First-principles data

Ho-doped tetragonal (P42/nmc) Hf₀.₅Zr₀.₅O₂ with Ho on 6.25% of cation sites and compensating vacancies on 1.56% of O sites (fully relaxed, single Hf₁₅Zr₁₅Ho₂O₆₃ SQS) was studied in DFT (r2SCAN) (remark: not checked against measurements), where its mean electronic dielectric constant equals 4.86.
Within DFT-PBEsol, Si-doped t-Hf₀.₅Zr₀.₅O₂ (P42/nmc, 6.25% Si on cation sites) (epitaxial constraint: polar phase (111), biaxial strain 0%, orientation of lowest energy for this phase, 1 SQS, Hf₁₅Zr₁₅Si₂O₆₄) (remark: not checked against measurements; the tetragonal cell is distorted, and is tetragonal only on average) is found to have a mean electronic dielectric constant of 5.20.